DFT results

crystal & space group & case & functional & remark & result \\
\hline
Ga$_2$O$_3$ in the amorphous state & - & O atom (bonded to 3 Ga at 1.82 to 2.00 Å), pristine, quenched model 5 & HSE06 on r2SCAN geometries & such values missed their lab check; a learned potential made the glass & nuclear quadrupole coupling constant C_Q of ¹⁷O 6.11 MHz \\
silicon dioxide & P4$_1$2$_1$2, #92 & low-cristobalite structure, sheared along [100] on the (010) plane, other five stress components relaxed & r2SCAN & past the first instability in r2SCAN & smallest silicon–oxygen separation at maximum stress between atoms that were neighbours at zero strain 1.62 Å; longest Si-O distance at maximum stress among pairs that are neighbours in the undeformed lattice 1.65 Å \\
hydroxylated wurtzite ZnO(0001) (5.6 bridging OH/nm²) & - & Cl atom (in Cl4Ta; bonded to Ta, and to Zn of the surface) of reacted TaCl5 (split into Cl4Ta (on O and Zn) and Cl (on Zn)), θ = 0.92 nm⁻² & PBEsol ΔSCF on r2SCAN+rVV10 geometries & its lab check passed, but had no case like this; the slab has an unscreened polarization field; the slab's own field lowers the top's lines by roughly 0.2 eV against the substrate's; other products may be lower & Cl 2p3/2 BE (vs. E$_{vac}$ of the adsorbate-free surface, one-point calibration to experiment) 201.83 eV \\
diamond (carbon) & - & point defect Fe$_{\mathrm{i}}$, q = +1, 1 unpaired spin & r2SCAN + T-matrix & not checked against measurements; leaves out scattering by the defect's spin or reorientation & lowest phonon scattering resonance frequency (sharp or broad) from phase-shift analysis 7.5 THz \\
(La, Ga) co-substituted perovskite BaTiO$_3$ (2 La on Ba sites and 2 Ga on Ti sites per 8 formula units) & - & single quasi-random supercell, zero stress & r2SCAN+rVV10 & not checked against measurements & ΔE vs. 0.75 BaTiO$_3$ (perovskite) + 0.25 LaGaO$_3$ (perovskite) 24.4 meV per formula unit \\
Rh on Ti's site in amorphous Ti42C17N41 & - & mean over sites & r2SCAN & not checked against measurements; a learned potential made the glass; only 1 site gave a value; sites were chosen for an easy hop of the host's atom & defect-pair binding energy with a neighbouring V_Ti (positive: attractive, negative: repulsive) 0.54 eV; E$_a$(vacancy hop) − E$_a$(Ti self-hop), from barrier difference minus vacancy binding -0.59 eV \\
Sn_In with added F near the a-HfO$_2$/a-In$_2$O$_3$ interface & - & 0.3 Å deep in a-In$_2$O$_3$, measured from interface 1 & HISS & one site in one model; not checked against measurements & energy gain on capture of a free F atom (positive if bound) without change of the charge state +1 2.11 eV \\
bare monoclinic HfO2(001) & - & F atom (bonded to C, and to Hf of the surface; F-C 1.43 Å, F-surface Hf 2.43 Å) of intact adsorbed hexafluorobutadiene, coverage 0.95 per nm² & r2SCAN+rVV10 & the surface is metastable, as it has a lower form; at best metastable, as a reacted form is lower; a bond of the surface opens & vertical distance above the highest heavy atom of the adsorbate-free surface 1.0 Å \\
SiOCN (amorphous, 11 at% H, model formula Si$_{40}$O$_{40}$N$_{18}$C$_{10}$H$_{14}$) & - & reaction Si-O + H2S → Si-SH + H-O of one molecule with one Si-O bond, one representative 1.61 Å bond in a 152° Si–O–Si linkage, with 2 O, 1 N and 1 C ligands on the attacked Si and 2 Si on the leaving O & r2SCAN on r2SCAN+rVV10 geometries & not checked against measurements; the glass is a bond-switching model & encounter complex energy relative to the infinitely separated molecule and glass 0.80 eV \\
hafnium zirconate & Pc, #7 & (La$_{\mathrm{Zr}}$ + Sr$_{\mathrm{Hf}}$) complex, polar orthorhombic phase, Hf and Zr in alternate (001) planes, charge 0, spin 1/2, about C1 symmetry, nucleus: O with 2 Zr at 2.06 to 2.13 Å and 1 Hf at 2.15 Å, 2.75 Å from the atom with the most spin & r2SCAN on HSE06 geometries & the defect's images may have set the spin's place; in a test radical the isotropic part was over 25% off the all-electron value & isotropic part of the ¹⁷O hyperfine tensor -5.74 MHz; ¹⁷O anisotropic hfi parameter (A∥ − a)/2 -5.83 MHz \\
reaction Rh(CH2CHCHCH2)(Cp)* + O* → Rh(CH2CHCHCH2)* + cyclo[CH(O)CHCHCHCH]* on Rh(100) & - & - & r2SCAN+rVV10//rev-vdW-DF2 & this method puts whole depositions too far uphill; an adsorbate's ring lies on the surface, and has nearly left its metal & ΔE of reaction with adsorbates at infinite separation 0.13 eV \\
Ti & P63/mmc & Sc migration by the vacancy mechanism, on Ti's site, paired with a vacancy of Ti & PBEsol on r2SCAN geometries & the same calculation in r2SCAN missed its lab check on differences between solutes; a structure wasn't relaxed in its final electronic state & intrinsic diffusion activation energy (equilibrium vacancies) 2.63 eV; E$_a$ for diffusion at constant c$_v$ 0.41 eV \\
otherwise chlorine-terminated Si(001)-2×1 surface & - & reaction P(SiH3)3(g) → P(SiH3)2* + SiH3* (dissociative adsorption) at the two atoms of one dimer (bare Si and bare Si), simulation box cross-sectional area: 2.36 nm2 & r2SCAN+rVV10 & - & product bond length r(P–Si) for the newly formed bond 2.24 Å; length of the new Si-Si bond in the product 2.35 Å \\
amorphous phase of In-Ga-Zn-O with 1:2:1 cation stoichiometry & - & Ga atom (bonded to 5 O; 3.72 Å from the defect) at an O vacancy holding one H (charge -1; as H on metal; the missing O was bonded to 2 Ga and 1 Zn; nearest metals Ga at 1.4 Å, Ga at 2.1 Å, Zn at 2.6 Å, Ga at 2.9 Å and Ga at 3.1 Å) & LAK on r2SCAN geometries & such values missed their lab check; a learned potential made the glass; it may ionize in a larger cell; metals trap two of the electrons, and in HSE06 such forms are almost never as stable as charge +1; the sign means little, as η is near 1 & nuclear quadrupole coupling constant C_Q of ⁷¹Ga -8.5 MHz \\
SiO$_2$/4H-SiC stack with (0001) and (000-1) interfaces & - & Si dangling bond (backed by three C) with Sb in place of the Si (charge +1; spin moment 1 μB; 0.5 Å into the 4H-SiC from the interface at the Si face (0001) of 4H-SiC; nearest its centre are Sb at 0.0 Å, C at 2.1 Å and C at 2.1 Å) in a stack & PBEsol on HSE06 geometries & atoms' shifts narrowly missed their lab check; one small model of the interface & initial-state contribution to the defect-induced C 1s binding-energy shift ΔE$_B$, averaged over 2 atoms 2.1 Å from the defect center (algebraically lower of 2 distinct shifts at that distance) 0.99 eV; initial-state contribution to the defect-induced C 1s binding-energy shift ΔE$_B$ of an individual atom 2.1 Å from the defect center (algebraically higher of 2 distinct shifts at that distance) 1.11 eV; defect-induced O 1s BE shift in the initial-state approximation (one atom, 2.9 Å from the defect center) 0.89 eV; defect-induced O 1s BE shift in the initial-state approximation (one atom, 3.0 Å from the defect center) 0.59 eV; defect-induced Si 2p BE shift without final-state effects (mean of 3 atoms 3.1 Å from the defect center) 0.44 eV; defect-induced O 1s BE shift in the initial-state approximation (one atom, 3.1 Å from the defect center) 0.56 eV \\
hydrolysis of the Si–Cl bond in Si(SiH$_3$)$_3$–Cl (a cluster model of halogen-etched silicon) in aqueous solution & - & in water alone, 1 additional explicit solvent water, direct route with no adduct & ωB97M-V/SMD//B3LYP-D4 & this method missed its lab check; rough, as its top isn't a saddle; a lower path may exist & gas-phase electronic term ΔE‡_gas of the Gibbs energy of activation at 25 °C 256.0 kJ mol⁻¹; continuum solvation contribution to the Gibbs energy of activation at 25 °C -215.8 kJ mol⁻¹; ZPE contribution to ΔG‡ at 25 °C 7.1 kJ mol⁻¹; thermal enthalpy component of the free energy barrier at 25 °C -3.1 kJ mol⁻¹; −TΔS contribution to ΔG‡ at 25 °C 40.1 kJ mol⁻¹ \\
gas-phase ligand exchange Al(CH3CH(CH3)O)(CH3)2 + SiCl(CH3)3 → Al(CH3)2Cl + Si(CH3)3(OCH(CH3)2) & - & - & r2SCAN-D4//ωB97X-D3(BJ) & not checked against measurements & enthalpy of reaction at 298 K -22.2 kJ mol⁻¹ \\
Si$_3$H$_8$* → SiH$_3$SiH$_2$* + SiH$_3$* on the Co/Si-terminated CoSi(100) surface with 0.6 iPr-dad nm⁻² preadsorbed & - & 1.56 nm² cell, iPr-dad: 1,4-diisopropyl-1,4-diazabutadiene & RPBE//rev-vdW-DF2 & an adsorbate has partly split; an adsorbed state may be short-lived; it may split as it lands & forward activation barrier from the adsorbed reactant 0.45 eV \\
pre-reaction complex of the gas-phase oxidative addition Ru(C$_6$H$_6$) + SiHCl$_3$ → RuH(SiCl$_3$)(C$_6$H$_6$) & - & spin triplet & r2SCAN-D4//ωB97X-D3(BJ) (ωB97X-V for some structures) & not checked against measurements & H(298 K) − ΣH(free reactants, 298 K) -14.7 kJ mol⁻¹ \\
(0001) face of beta-Si$_3$N$_4$ carrying 6.0 NH$_2$ sites and 6.0 NH sites per nm² & - & band of the scissor of NH2 bonded to Hf and Si (mixed with the scissor of NH2 bonded to Hf; scissor of NH2 bonded to Si; 2 modes per cell) at the reacting site after the step N-HfCl(NH2)2* + NH3 → N-Hf(NH2)3* + HCl (earlier: HfCl4 binds at N-H and loses Cl as HCl, then NH3 replaces the grafted group's Cl with NH2, releasing HCl (twice)), computational cell 1.5 nm² in area & rev-vdW-DF2 & not checked against measurements; the product may have lower forms & IR intensity per cell with the field normal to the surface 2.8 km/mol \\
4H-carborundum & - & (O$_{\mathrm{C}}$ + S$_{\mathrm{C}}$) complex, lowest-energy structure taken separately for each charge & r2SCAN & not checked against measurements & P$_{min}$ (q = 0), lowest principal value of the elastic dipole tensor P$_{ij}$ (P > 0 for expansion) 8.4 eV; median of the three elastic dipole tensor eigenvalues for the defect with charge 0 (positive when the crystal tends to expand) 20.2 eV; maximum eigenvalue of the elastic dipole tensor P$_{ij}$ for q = 0 (positive = expansive) 34.7 eV \\
InAl3As4 & P-43m & Zr on Al's site, an ordered alloy & r2SCAN with HSE06 band edges & a further charge may be stable; this method missed its lab check & highest stable charge state 1 e; lowest thermodynamically stable charge state 0.00 e \\
elementary step SiH$_2$I$_2$* → SiH$_2$I* + I* on the Si termination of CoSi$_2$(111) at 9.0 nm⁻² Cl precoverage & - & slab area 1.12 × 10⁻¹⁴ cm² per cell & harmonic transition-state theory on rev-vdW-DF2 & this method missed its lab check on clean surfaces' barriers; the surface itself rearranges; the layer rearranges into a higher form than its reference, and a lower one may exist; may include a further rebuilding of the surface; only an estimate, as no saddle converged & log₁₀(k_−1/s⁻¹), reverse step, per site with θ = 1 for each reacting adsorbate, T = 300 °C 5.0 \\
SrO-terminated (001) surface of tetragonal SrTiO$_3$, bare before adsorbing 2.5 HBr per nm² & - & removal of one surface atom as H2O(g), periodic surface cell, 1.21 nm² in area & rev-vdW-DF2//r2SCAN+rVV10 & not checked against measurements; an upper bound & minimum removal energy over the sites sampled, any ligands coming from the surface 1.19 eV \\